r2SCAN+rVV10 run on VOBr [Pmmn, orthorhombic] finished: largest site-resolved magnetic moment = 1.49 μ_B, μ_0M_s = 0.00 T, E(lowest non-FM order) − E(FM) = -14 meV per magnetic atom